Simulation summary

Zn3CrO6 [R3] / OFR2 / calculated smallest valence-to-conduction band gap at the same k-point: 0.478 eV